Computed values

- monoclinic Ir2LiO4 (space group No. 10): DFT-r2SCAN formation energy -0.98 eV/atom
- trigonal CdYPSe (space group No. 156): r²SCAN+rVV10 formation energy -1.28 eV/atom
- orthorhombic LiRbCsPO4 (space group No. 62): DFT-r2SCAN bulk modulus 30 GPa
- trigonal Th2Zn6Lu2O6S7 (space group No. 156): HISS calculated band gap by HISS 1.02 eV, calculated excess of the least direct gap over the band gap by HISS 0.00 eV